{"compound": "Mo2C", "space_group": "Pbcn", "system": "Bi on C's site", "method": "RPBE on r2SCAN geometries", "remark": "not checked against measurements", "solution energy (against bulk Bi and diamond) [eV]": 8.89}
{"compound": "NbAl3", "space_group": "I4/mmm", "system": "Na on Al's site, the lowest of the inequivalent sites", "method": "RPBE on r2SCAN geometries", "remark": "not checked against measurements", "solution energy (against bulk Na and bulk Al) [eV]": 2.55}